Calculated properties

Compound, System, Method, Remark, Result
gas-phase reaction Si(NH2)(NMe2)3 → Si(NMe2)3 + NH2, -, ωB97M-V//PBE0-D3(BJ), not checked against measurements, bond dissociation enthalpy (BDE) at 298 K 473.5 kJ mol⁻¹; Gibbs free energy of reaction at 298 K and 1 bar 421 kJ mol⁻¹; Gibbs free energy of reaction at 500 K and 1 bar 385 kJ mol⁻¹; Gibbs free energy of reaction at 700 K and 1 bar 351 kJ mol⁻¹
the gas-phase reaction InH3(OH2) → InH3 + H2O, -, ωB97M(2)//PBE0-D3(BJ), this method missed its lab check, bond dissociation enthalpy (BDE) at 298 K 44.6 kJ mol⁻¹
gas-phase reaction W(O)Et4 → W(O)Et3 + Et, -, r²SCAN-D4//PBE0-D3(BJ), -, bond dissociation enthalpy (BDE) at 298 K 168.3 kJ mol⁻¹
the gas-phase reaction Zr(MeCp)Br3 → Zr(MeCp)Br2 + Br, -, CCSD(T)//PBE0-D3(BJ), not checked against measurements, bond dissociation enthalpy (BDE) at 298 K 393.8 kJ mol⁻¹
gas-phase reaction ZnCl(NH2) → ZnCl + NH2, -, CCSD(T)//PBE0-D3(BJ), not checked against measurements, bond dissociation enthalpy (BDE) at 298 K 354.9 kJ mol⁻¹
the gas-phase reaction SiMe3(NHEt) → SiMe3 + NHEt, -, PBE0-D3(BJ), not checked against measurements, bond dissociation enthalpy (BDE) at 298 K 402.6 kJ mol⁻¹; entropy of reaction at 298 K and 1 bar 175 J/(mol K)
gas-phase reaction AlMeCl2(thf) → AlMeCl2 + THF, thf: tetrahydrofuran, PBE0-D3(BJ), this method missed its lab check, bond dissociation enthalpy (BDE) at 298 K 128.0 kJ mol⁻¹; entropy of reaction at 298 K and 1 bar 172 J/(mol K)
gas-phase reaction Cu(allyl)2 → Cu(allyl) + allyl, -, PBE0-D3(BJ), not checked against measurements, bond dissociation enthalpy (BDE) at 298 K 144.2 kJ mol⁻¹; entropy of reaction at 298 K and 1 bar 165 J/(mol K)
gas-phase reaction NbCl5 → NbCl4 + Cl, -, CCSD(T)//PBE0-D3(BJ), not checked against measurements, bond dissociation enthalpy (BDE) at 298 K 274.9 kJ mol⁻¹
gas-phase reaction TiCp2H2 → TiCp2H + H, -, ωB97M-V//PBE0-D3(BJ), not checked against measurements, bond dissociation enthalpy (BDE) at 298 K 213.9 kJ mol⁻¹; Gibbs free energy of reaction at 298 K and 1 bar 179 kJ mol⁻¹; Gibbs free energy of reaction at 500 K and 1 bar 155 kJ mol⁻¹; Gibbs free energy of reaction at 700 K and 1 bar 131 kJ mol⁻¹
gas-phase reaction B(OtBu)3 → B(OtBu)2 + OtBu, -, ωB97M-V//PBE0-D3(BJ), not checked against measurements, bond dissociation enthalpy (BDE) at 298 K 562.9 kJ mol⁻¹; Gibbs free energy of reaction at 298 K and 1 bar 498 kJ mol⁻¹; Gibbs free energy of reaction at 500 K and 1 bar 451 kJ mol⁻¹; Gibbs free energy of reaction at 700 K and 1 bar 405 kJ mol⁻¹
gas-phase reaction SiH3I → SiH3 + I, -, PBE0-D3(BJ), -, bond dissociation enthalpy (BDE) at 298 K 301.0 kJ mol⁻¹; entropy of reaction at 298 K and 1 bar 127 J/(mol K)